Computed values

Calculations on Mg2Cd2Se3Te (space group Cm) with LAK yield a volume of 30.2 Å³ per atom.